Simulation summary

We ran DFT-PBE on a (11-20)-oriented surface of LiRh (space group P-6m2) (thickness t = 7.9 Å) (remark: doubtful: it includes the strain energy of another functional's geometry) and found that its surface energy is 1.51 J/m^2.

We ran MACE-MPA-0 (machine-learned potential) on a (010)-oriented surface of SnO2 (space group Pbca) (thickness t = 14.5 Å) and found that its surface energy is 1.20 J/m^2.

When a (010)-oriented surface of SnGeSb2Te5 (space group Cm) (thickness t = 6.1 Å) is calculated with MACE-MPA-0 (machine-learned potential), the surface energy is 0.08 J/m^2.

When a (110)-oriented surface of TiMoGe2Si2 (space group F222) (thickness t = 8.4 Å) is calculated with DFT-PBE, the surface energy is 1.86 J/m^2.

We ran PET-OMat-S (machine-learned potential) on a (100)-oriented surface of CaFe2PAs (space group I4mm) (thickness t = 5.8 Å) and found that its surface energy is 1.44 J/m^2.

We ran PET-MAD-S 1.6 (machine-learned potential) on a (100)-oriented surface of FeB-type TiSi (thickness t = 6.5 Å) and found that its surface energy is 2.68 J/m^2.

When a (11-20)-oriented surface of InN (thickness t = 7.0 Å) is calculated with rev-vdW-DF2 (remark: doubtful: it includes the strain energy of another functional's geometry), the surface energy is 1.55 J/m^2.

We ran DFT-PBEsol on a (11-20)-oriented surface of CdZnAsI (space group R3m) (thickness t = 8.9 Å) and found that its surface energy is 0.17 J/m^2.

When a (100)-oriented surface of KNi2Se2 (space group I4/mmm) (thickness t = 7.7 Å) is calculated with MACE-MPA-0 (machine-learned potential), the surface energy is 0.18 J/m^2.

When a (100)-oriented surface of alpha-CdSO4 (thickness t = 13.2 Å) is calculated with PW91 (remark: doubtful: it includes the strain energy of another functional's geometry), the surface energy is 0.33 J/m^2.

We ran MACE-MPA-0 (machine-learned potential) on a (11-20)-oriented surface of In2AlPAs2 (space group P3m1) (thickness t = 6.3 Å) and found that its surface energy is 0.53 J/m^2.

We ran DFT-PBEsol on the (101) surface of Co2B (space group I4/mcm) (6.4 Å film) and found that its surface energy is 3.13 J/m^2.

We ran PBEsol+D3 on a (110)-oriented surface of β-GaN (thickness t = 6.4 Å) (remark: doubtful: it includes the strain energy of another functional's geometry) and found that its surface energy is 2.25 J/m^2.

We ran DFT-PBE on a (010)-oriented surface of InGaN2 (space group Pmc2_1) (thickness t = 17.7 Å) and found that its surface energy is 1.37 J/m^2.

We ran DFT-r2SCAN on a (10-10)-oriented surface of WCu5 (space group P6_322) (thickness t = 11.7 Å) (remark: doubtful: it includes the strain energy of another functional's geometry) and found that its surface energy is 2.26 J/m^2.

We ran DFT (LDA) on the (010) surface of MgLa2TiO6 (space group P21/c) (11.3 Å film) (remark: doubtful: it includes the strain energy of another functional's geometry) and found that its surface energy is 1.41 J/m^2.

When a (11-20)-oriented surface of Hg3STe2 (space group P3m1) (thickness t = 4.5 Å) is calculated with PET-MAD-S 1.6 (machine-learned potential), the surface energy is 0.13 J/m^2.

When a (001)-oriented surface of NaTl (space group Fd-3m) (thickness t = 5.8 Å) is calculated with r2SCAN+SOC (remark: doubtful: it includes the strain energy of another functional's geometry), the surface energy is 0.44 J/m^2.

When a (0001)-oriented surface of AgMg3 (space group P6_3/mmc) (thickness t = 4.9 Å) is calculated with EAM (force field), the surface energy is 0.50 J/m^2.

When a (110)-oriented surface of tiemannite (HgSe) (thickness t = 11.1 Å) is calculated with DFT-PBEsol (remark: doubtful: it includes the strain energy of another functional's geometry), the surface energy is 0.21 J/m^2.

When the (110) surface of MgO (space group Fm-3m) (10.5 Å film) is calculated with DFT-PBE, the surface energy is 2.14 J/m^2. In the lab, MgO (Fm-3m) shows a mean surface energy of 1 J/m² (298 K).

We ran DFT-PBE on a (11-20)-oriented surface of Ti2N (space group R-3m) (thickness t = 7.5 Å) (remark: doubtful: it includes the strain energy of another functional's geometry) and found that its surface energy is 2.69 J/m^2.

When a (11-20)-oriented surface of CuPt-ordered GaAlAs2 (thickness t = 10.1 Å) is calculated with PBE+D3(BJ) (remark: doubtful: it includes the strain energy of another functional's geometry), the surface energy is 0.95 J/m^2.

When a (10-10)-oriented surface of TiCrC2 (space group R-3m) (thickness t = 4.3 Å) is calculated with MACE-MPA-0 (machine-learned potential), the surface energy is 3.35 J/m^2.

When a (001)-oriented surface of c-TiS2 (thickness t = 7.4 Å) is calculated with PET-MAD-S 1.6 (machine-learned potential), the surface energy is 0.49 J/m^2.

When a (0001)-oriented surface of beta-Si3N4 (thickness t = 7.3 Å) is calculated with rVV10 (remark: doubtful: it includes the strain energy of another functional's geometry), the surface energy is 2.95 J/m^2. Measurements on Si3N4 (phase not stated) find a mean surface energy of 1.8 J/m² (powder, clean, not oxidised).

When a (11-20)-oriented surface of hcp Pt (space group P6_3/mmc) (thickness t = 9.7 Å) is calculated with PET-OMat-S (machine-learned potential), the surface energy is 1.64 J/m^2. When Pt (Fm-3m) is measured, the mean surface energy is 2.28 J/m² (polycrystal).

We ran DFT-r2SCAN on a (110)-oriented surface of TiRhCoAl (space group P4mm) (thickness t = 6.4 Å) (remark: doubtful: it includes the strain energy of another functional's geometry) and found that its surface energy is 1.83 J/m^2.

We ran PET-OMat-S (machine-learned potential) on a (110)-oriented surface of CoCuAl2 (space group P4/mmm) (thickness t = 6.1 Å) and found that its surface energy is 1.55 J/m^2.

We ran DFT-PBE on a (11-20)-oriented surface of LiNiOS (space group P3m1) (thickness t = 7.5 Å) (remark: doubtful: it includes the strain energy of another functional's geometry) and found that its surface energy is 0.89 J/m^2.

When a (111)-oriented surface of ceria (CeO2) (space group Fm-3m) (thickness t = 9.5 Å) is calculated with PBE+D3(BJ), the surface energy is 1.01 J/m^2. Experiment gives CeO2 (Fm-3m) a mean surface energy of 0.86 J/m² (surface enthalpy, hydrated surface, averaged over facets, calorimetry on nanoparticles).

When a (010)-oriented surface of CdHg2Zn3Se6 (space group Cm) (thickness t = 19.0 Å) is calculated with PBEsol+D3 (remark: doubtful: it includes the strain energy of another functional's geometry), the surface energy is 0.45 J/m^2.